Calculated properties

| Compound | Symmetry | Functional | Remark | Result |
|---|---|---|---|---|
| NaIn2 | P63/mmc, #194 | r2SCAN | - | volume 26.5 Å³/atom |
| CsRbInGa2 | I4/mmm | r2SCAN | - | density 4.59 g/cm³; cohesive energy 2.13 eV/atom |
| Ho2V2O7 | Fd-3m, #227 | r²SCAN+U | - | density 7.31 g/cm³; energy above competing phases 41 meV/atom |
| Sn3WO6 | C2/c | r²SCAN+rVV10 | - | density 6.50 g/cm³; energy above competing phases 35 meV/atom; cohesive energy 5.39 eV/atom |
| LaFeNi8Si4 | I4/mcm, #140 | r2SCAN | the magnetic order is undecided | largest atomic moment 2.21 μB; magnetisation 0.16 T; size of the spin polarisation at Fermi level 8 %; lead of parallel spins over the best other order 2.6 meV per magnetic atom |
| RbNa(NO3)2 | R3m, #160 | HSE06 | - | theoretical band gap 4.79 eV |
| SrMnFeO4 | Cc, #9 | r2SCAN | - | energy of formation -2.19 eV/atom |
| HgCr2O4 | Fd-3m, #227 | HSE06 | - | theoretical least direct gap 3.09 eV |
| K2PdS6 | P42/m, #84 | HSE06 | - | theoretical least direct gap 2.33 eV |
| LuNpF8 | P422, #89 | r2SCAN | - | energy of formation -3.86 eV/atom |
| Cs6CdP2Te | R-3m, #166 | PBE | - | density 3.59 g/cm³; energy above competing phases 1 meV/atom; cohesive energy 2.00 eV/atom |
| Co2H | Pnnm, #58 | r2SCAN | - | density 8.49 g/cm³; energy above competing phases 67 meV/atom; cohesive energy 3.86 eV/atom; states at Fermi level 0.51 per eV per atom |
| CsRbCl | P4/nmm, #129 | r²SCAN+rVV10 | - | density 2.50 g/cm³; energy above competing phases 65 meV/atom; cohesive energy 2.47 eV/atom; states at Fermi level 0.34 per eV per atom |
| Rb2VCl4F2 | C2/m, #12 | r²SCAN+rVV10 | - | net moment 0.00 μB/atom |
| SnH4 | P-3m1, #164 | rev-vdW-DF2 | - | net moment 0.00 μB/atom |
| Ba2HfMoO6 | P4/mmm, #123 | r²SCAN+U | - | volume 14.1 Å³/atom |